DFT results

r2SCAN on HSE06 geometries run on hafnium zirconate (HfZrO4) (Pc, monoclinic), pair made of a substitutional W impurity at the Hf site and an O vacancy (W_Hf–V_O), polar orthorhombic phase, Hf and Zr in alternate (001) planes, charge 0, spin 1, on the O site with 2 Hf and 2 Zr at a mean 2.19 Å, about C1 symmetry, nucleus: Zr with 6 O at 2.07 to 2.21 Å, 3.33 Å from the atom with the most spin (remark: not checked against measurements) finished: C_Q(⁹¹Zr) = -45.8 MHz
HSE06 run on monoclinic ZrO2 (P21/c), Al on Zr's site next to Sc on Zr's site, charge -1, spin 1/2, about C1 symmetry, nucleus: Zr with 7 O at 2.06 to 2.31 Å, 4.01 Å from the atom with the most spin (remark: this charge is never the stable one) finished: C_Q(⁹¹Zr) = -36.7 MHz, η_Q = 0.68, local spin population from Voronoi analysis = 0.000 electrons